{"compound": "layered perovskite Ta2SrLi2O7", "space_group": "I4/mmm", "system": "-1.5% axial strain in the [001] direction", "method": "PET-OMAD-S+D3(BJ) (machine-learned potential)", "energy difference ΔE with respect to the unstrained lattice [meV atom⁻¹]": 0.561, "σ (uniaxial, tension positive) [GPa]": -1.080}